Simulation summary

- formation of Ni(CH₂CHCH)* and H* from Ni(CH₂CHCH₂)* on the Al/Ni-terminated NiAl(110) slab with Al(CH₃) preadsorbed at a surface density of 6.4 nm⁻², 0.94 nm² surface supercell: harmonic transition-state theory on r²SCAN+rVV10//rev-vdW-DF2 (remark: the same calculation in rev-vdW-DF2 missed its lab check on clean surfaces' barriers; the layer rearranges into a higher form than its reference, and a lower one may exist) log10 of the rate constant of the forward reaction in s⁻¹ at 200 °C 2.1, log10 of the rate constant of the forward reaction in s⁻¹ at 300 °C 3.9, log10 of the rate constant of the forward reaction in s⁻¹ at 400 °C 5.3
- reaction Ir(acac)3* → Ir(CH3C(O)CHC(CH2)O)(acac)2* + H* on Al/Ir-terminated IrAl(110), acac: acetylacetonate: harmonic transition-state theory on optB88-vdW//rev-vdW-DF2 (remark: the same calculation in rev-vdW-DF2 missed its lab check on barriers) log10 of the rate constant of the forward reaction in s⁻¹ at 200 °C 7.0, log10 of the rate constant of the forward reaction in s⁻¹ at 300 °C 8.1, log10 of the rate constant of the forward reaction in s⁻¹ at 400 °C 8.9, common logarithm of the rate constant of the back reaction in s⁻¹ per site, at 300 °C and unit coverages -3.4, log10 of the reactive sticking probability at 300 °C -1.0
- zinc-blende SiC (3C, F-43m) with 6.25% Sn substitution on the C sublattice (3.0×10²¹ dopants/cm³), without spin-orbit coupling, periodic arrangement of neutral dopant atoms, undoped bulk r2SCAN cell dimensions: r2SCAN (remark: not checked against measurements; the doped cell is a semimetal) theoretical E_LUMO − E_HOMO of the doped cell over the sampled k-points 0.000 eV
- 4H-SiC in #186, O–F complex (O_C–Fᵢ), 4H polytype, charge 0, spin 1/2, on the quasi-cubic site of C, about Cs symmetry, nucleus: Si with 4 C at 1.87 to 1.89 Å, 2.73 Å from the atom with the most spin, mean of 2 alike: DD-PBE0 on HSE06 geometries net spin within the atom's Voronoi cell 0.056 electrons